Simulation summary

Formula, Space group, Theory, Unscreened free-carrier plasma energy ħω_p [eV], Minimum unscreened plasma energy over polarizations [eV], Lowest plasmon excitation energy [eV], Localized surface plasmon resonance quality factor −ε1/ε2 at 633 nm, Solar absorptivity of the opaque material [%], T_vis of a 10 nm film [%]
CaAu2Zn3, "C2/m, No. 12", r²SCAN, 4.89, 3.49, 10.66, 1.2, 24, 31